## InGaZnO4 quenched into the amorphous state at 3 K ps⁻¹, Zn atom (bonded to 4 O at 1.95 to 2.06 Å), pristine, quenched model 5
r²SCAN results
remark: such values missed their lab check; a learned potential made the glass; the sign means little, as η is near 1
⁶⁷Zn NMR quadrupolar coupling parameter C_Q: 13.6 MHz
quadrupolar asymmetry parameter ηQ: 0.91